dissociation of NiHBr⁻ into NiH⁻ and Br in the gas phase / ωB97M-V//ωB97X-D3(BJ) (remark: not checked against measurements; a ground state's spin is unsure) / dissociation energy D_0 5.01 eV
adsorbate-free W(110) against non-crystalline Si3N4 with 4.3 NH2 and 4.3 NH per square nanometre, initial uptake of tricarbonyl(cycloheptatriene)molybdenum after the inhibitor aniline (100 Pa; a layer with a one-molecule gap in each cell wherever it stays), at 10 Pa precursor / transition-state theory on optB88-vdW//r2SCAN+rVV10 (no better than guessing on published processes) (remark: r2SCAN+rVV10 missed its lab check on sticking probabilities; first steps on ideal surfaces, not a film's selectivity; one patch of a glass that a learned potential made; the slab has a lower form; this approach missed its lab check on selectivity; uptake on W(110) may be too high) / decadic logarithm of the uptake rate ratio r(W(110))/r(Si3N4) at 150 °C 12.3 / decadic logarithm of the uptake rate ratio r(W(110))/r(Si3N4) at 250 °C 11.0 / decadic logarithm of the uptake rate ratio r(W(110))/r(Si3N4) at 350 °C 10.1
a-GaZnO (Ga:Zn = 1:5), O atom (bonded to 1 Ga and 3 Zn; 3.37 Å from the defect) at interstitial H (charge +1; as a hydroxyl; nearest metals Zn at 2.3 Å, Zn at 2.4 Å, Zn at 2.5 Å, Zn at 2.7 Å and Zn at 2.7 Å) / HSE06 on r2SCAN geometries (remark: such values missed their lab check; a learned potential made the glass; includes a lasting rearrangement of the glass) / ¹⁷O QCC (C_Q) -3.25 MHz
orthorhombic (Pca2_1) ZrO2(001) ferroelectric capacitor with N-terminated WN(0001) electrodes at zero bias, single-domain film of 8 cation layers, sharp interfaces, WN (NiAs structure) strained to the film lattice, P relative to cubic fluorite / RPBE on r2SCAN+rVV10 geometries (remark: the same calculation in r2SCAN+rVV10 missed its lab check; the electrode is strained by up to 6.8%; an electrode reconstructed; includes any change in the interface's bonding) / change in electron Schottky barrier height on polarization reversal (P away from minus toward the electrode) -1.56 eV
gas-phase dissociative electron attachment e⁻ + Si(NMe2)2(OMe) → Si(NMe2)(OMe) + NMe2⁻ / PBE0-D3(BJ)//ωB97X-D3(BJ) (remark: not checked against measurements) / Eth (thermochemical, 0 K) 1.51 eV
dissociative (e,2e) reaction of gas-phase IrCl2 leading to neutral IrCl and the Cl⁺ ion / B2GP-PLYP-D3(BJ)//ωB97X-D3(BJ) (remark: not checked against measurements) / Eth (thermochemical, 0 K) 16.79 eV
(2×1) Si(001) with H termination everywhere else, band of the rock of AsH2 bonded to Ge (one mode per cell) at the reacting site after the step AsH3(g) → AsH2* + H* (at the two atoms of one dimer (bare Ge and bare Ge)), cell area 2.4 nm² / rev-vdW-DF2 (remark: the product may have lower forms) / band position (harmonic approximation) 591 1/cm
bare Mo(110), reaction Mo(PhEt)2 → Mo(PhEt)* + PhEt* (Mo(PhEt)2 = bis(ethylbenzene)molybdenum), 1.12 nm² cell / rev-vdW-DF2//r2SCAN+rVV10 (remark: r2SCAN+rVV10 missed its lab check on barriers; a higher saddle may lie on the way; a structure isn't fully relaxed; crowded by its periodic images; the saddle may be that of another motion) / transition-state energy referenced to the reactants at infinite separation -2.90 eV
the gas-phase ion-pair formation e⁻ + VO2F → VOF⁺ + O⁻ + e⁻ / PBE0-D3(BJ)//ωB97X-D3(BJ) (remark: not checked against measurements) / Eth (thermochemical, 0 K) 12.67 eV
F-covered TiN(111) with all sites of the next N plane occupied by F, HfCl4 adsorbed, 0.93 nm² supercell / r2SCAN+rVV10 / minimum Hf(molecule)–F(surface) distance 3.47 Å / net charge of the adsorbed molecule by Bader charge analysis 0.03 e
bare Cu(111) substrate, ordered monolayer of the phosphonic acid C6H6F9O3P (R-PO(OH)2 → RPO3H* + ½ H2, R = 1H,1H,2H,2H-perfluorohexyl), Γ = 2.6 molecules nm⁻², 1/cell / rev-vdW-DF2 (remark: this kind of calculation missed its lab check) / film thickness from the topmost atom of the uncoated substrate to the topmost atom of the monolayer, ignoring hydrogen 9.2 Å
α-cristobalite SiO2(101) slab with a surface concentration of 4.9 F atoms per nm², etch step (*O)2SiF2 + HF(g) + H2O(g) → (*O)SiF3 + *OH + H2O(g) (HF breaking the Si-O back bond, with H2O as the proton's relay; once the site has reacted with 1 HF), 1.63 nm² surface cell / ωB97M-V//r2SCAN+rVV10 with a CCSD(T) cluster correction (remark: not checked against measurements) / coadsorption energy of the two molecules before reaction (negative = bound) -0.78 eV / net reaction energy including product desorption, relative to the separated reactants -0.19 eV / reaction energy from the separated reactants to the adsorbed products, before desorption -0.64 eV
hexagonal ZnO (P63mc) with Al substituting for 2.78% of the Zn atoms (1.2×10²¹ cm⁻³), periodically repeated neutral dopants, lattice constants fixed at the undoped r2SCAN values, no SOC / LAK on r2SCAN geometries (remark: not checked against measurements) / shift of the valence band maximum on doping, referenced to the host atomic cores -0.036 eV / spectral weight retained by the valence band edge 89 % / fraction of the valence band edge state on aluminum 0.0 % / CBM shift upon doping, with host-core alignment -0.042 eV / unfolded spectral weight of the conduction band minimum 100 % / Al character of the CBM 1.0 %
Ge (Fd-3m), In on Ge's site at the extrinsic stacking fault on (111), charge 0, with its carrier, as in a heavily doped crystal / r2SCAN (VASP) / defect relaxation volume away from the fault, in the bulk-like region 10.8 Å^3
Ag (Fm-3m), interstitial O, under 1 bar of O2, if no compound forms / RPBE on rescaled r2SCAN geometries (remark: the same calculation in r2SCAN missed its lab check on heats of solution) / log₁₀ ceq (dissolved O atoms per host atom, T = 100 °C) -11.2 / log₁₀ ceq (dissolved O atoms per host atom, T = 400 °C) -8.1 / log₁₀ ceq (dissolved O atoms per host atom, T = 800 °C) -6.7
reactant-side complex (gas-phase insertion, NbBr5 + SiH2 → Nb(SiH2Br)Br4), singlet spin state / PBE0-D3(BJ)//ωB97X-D3(BJ) (remark: not checked against measurements) / relative enthalpy ΔH at 298 K (isolated reactants taken as zero) -136.1 kJ/mol
β-Si3N4(0001) with NH2 and NH coverages of 6.0 and 6.0 nm⁻², etch step (*N)2ZrF2 + HF(g) + H2O(g) → (*N)ZrF3 + *NH + H2O(g) (HF breaking the Zr-N back bond, with H2O as the proton's relay; once the site has reacted with 1 HF; Zr in place of the reacting Si atom; the site also has a dative bond to *NH; the site also has a dative bond to *NH2), 1.50 nm² surface cell / r2SCAN+rVV10 / change in zero-point energy on co-adsorption of the two molecules before they react 0.15 eV
disordered RuO2 layer on Ru(0001), with 3.8 OH per nm² (a model of ruthenium's native oxide), reaction RuO4 → RuO3* + O*, 1.57 nm² supercell / RPBE//r2SCAN+rVV10 (remark: r2SCAN+rVV10 missed its lab check on barriers; its electronic state is in doubt; one patch of a glass that a learned potential made) / transition-state energy referenced to the reactants at infinite separation 0.66 eV
the reactant complex of the gas-phase abstraction Ru(cymene)(tmm) + OH → Ru(cyclo[C(C(CH3)2)CHCHC(CH3)CHCH])(tmm) + H2O, doublet; cymene: p-cymene, tmm: trimethylenemethane / PBE0-D3(BJ)//ωB97X-D3(BJ) (remark: not checked against measurements) / relative enthalpy ΔH at 298 K (isolated reactants taken as zero) -139.8 kJ/mol
an isolated pair of neutral Se and Pd atoms, lowest electronic state found, head-on collision, by centre-of-mass energy / scalar-relativistic PBE0 (remark: not checked against measurements) / closest-approach distance at 1 eV 1.774 Å / closest-approach distance at 3 eV 1.700 Å / closest-approach distance at 10 eV 1.550 Å / closest-approach distance at 30 eV 1.356 Å / closest-approach distance at 100 eV 1.114 Å / closest-approach distance at 300 eV 0.888 Å
monoclinic (P21/c) ZrO2 with Ta on 3.12% of cation sites and N on 1.56% of anion sites, fully relaxed, single Zr31TaO63N SQS / r2SCAN+rVV10 / mean Bader net atomic charge on tantalum 2.95 e / mean Bader net atomic charge on zirconium 2.68 e / mean Bader net atomic charge on oxygen -1.34 e / mean Bader net atomic charge on nitrogen -1.65 e
surface reaction between AlH3Cl* and WO2Cl* giving WHO2Cl* and AlH2Cl* on tungsten (110) / harmonic transition-state theory on RPBE//rev-vdW-DF2 / log10(kf/s⁻¹) at 200 °C, per site at unit coverages 7.5 / log10(kf/s⁻¹) at 300 °C, per site at unit coverages 8.3 / log10(kf/s⁻¹) at 400 °C, per site at unit coverages 8.9 / log10(k_rev/s⁻¹) at 300 °C, per site at unit coverages 11.4
amorphous InGaZnO_x (In/Ga/Zn molar ratio 2/1/1), Zn atom (bonded to 4 O; 3.89 Å from the defect) at an O vacancy (charge +2; the missing O was bonded to 3 In and 1 Zn; nearest metals In at 2.1 Å, In at 2.4 Å, Zn at 2.5 Å, In at 2.8 Å and Zn at 3.1 Å) / HSE06 on r2SCAN geometries (remark: such values missed their lab check; a learned potential made the glass; includes a lasting rearrangement of the glass; the sign means little, as η is near 1) / ⁶⁷Zn quadrupolar coupling constant C_Q -43.7 MHz
NiPd2Te2 (Ibam, #72), r2SCAN-optimized geometry with lattice parameters c < a < b / LAK / ρλ along the a axis at constant λ 17.6 ×10⁻¹⁶ Ω m² / ρλ along the b axis at constant λ 15.9 ×10⁻¹⁶ Ω m² / resistivity–mean free path product for transport along c, constant-λ approximation 17.7 ×10⁻¹⁶ Ω m² / ρ·λ (constant-MFP model, with ρ taken as 3/Tr σ) 17.1 ×10⁻¹⁶ Ω m²
gas-phase reaction In(OMe)3 + NH3 → In(NH2)(OMe)2 + MeOH / CCSD(T)//PBE0-D3(BJ) (remark: not checked against measurements; the saddle lies below the separated products; the reactants first form a complex; the barrier from the reactants' complex may be much higher) / ΔH^‡ at 298 K for one step, referenced to isolated reactants -41.6 kJ/mol
HfO2 (amorphous, 6.7 surface OH per nm²), O atom (bonded to Mo; accepting an H bond from O) of intact adsorbed MoO2Cl2, θ = 0.84 nm⁻² / PBEsol ΔSCF on r2SCAN+rVV10 geometries (remark: its lab check passed, but had no case like this; one small patch, and a learned potential made the glass; less sure, as electrons probably drifted into a level that the hole pulls down) / EB(O 1s) (adsorbate-free surface E_vac = 0, calibrated to one experimental line) 535.65 eV / XPS chemical shift of O 1s from the substrate component 1.14 eV
CN/NiSi(111), Ni/Si-terminated surface, surface cell area 1.16 nm² / rev-vdW-DF2 (remark: not checked against measurements; the surface itself rearranges; at best metastable in rev-vdW-DF2) / ΔEf per adsorbate at θ = 13.8 nm⁻² (ref. CH4(g), NH3(g), H2(g)) 3.26 eV
gaseous SrEt2 / PBE0-D3(BJ) / dipole moment μ 5.52 D / orbital energy of the HOMO -4.60 eV / calculated ΔE_HOMO-LUMO 3.18 eV / ZPE 321.5 kJ/mol / S°_298 407 J/(mol K) / strongest IR band position (harmonic) 2904 1/cm
clean Si(111)-(2×2) with adatoms, neutral C atom on Si's site, 1.54 nm² surface cell / r2SCAN+rVV10 / mean length of the C atom's bonds to the host (in an adatom's place) 2.00 Å / mean length of the C atom's bonds to the host (in the top atomic layer (a site that bears an adatom)) 2.02 Å / mean length of the C atom's bonds to the host (in the top atomic layer (a threefold site)) 1.85 Å / average bond length between C in the second atomic layer and its host neighbors 2.05 Å / average bond length between C in the third atomic layer and its host neighbors 1.98 Å / mean C-host bond distance (C in the 6th atomic layer) 2.00 Å
Ru(CH3C(O)CHC(CH2)O)(acac)(ads) → Ru(acac)(ads) + CH3C(O)CHC(CH2)O(ads) on Ru(10-11), acac: acetylacetonate / RPBE//rev-vdW-DF2 (remark: this method puts whole depositions too far uphill; close to its periodic image, so may depend on the cell's size) / ΔE_rxn (species adsorbed separately) -0.89 eV
interstitial N2 molecule in amorphous In-Ga-Zn oxide (In:Ga:Zn = 2:1:3), at a site beside a void where it rests at charge 0 as an N2 molecule, with N bonded to In at 2.60 Å, and N bonded to Zn at 2.42 Å, Fermi level at the conduction band minimum, against N2 gas / hybrid DFT (HSE06) (remark: a learned potential made the glass; not checked against measurements; without dispersion; one site in one model; includes a lasting rearrangement of the glass) / defect formation energy, q = 0 2.74 eV
surface reaction CF3_ads → CF2_ads + F_ads on single-crystal Ir(211) / RPBE//rev-vdW-DF2 (remark: not checked against measurements) / ΔE_rxn (species adsorbed separately) -0.70 eV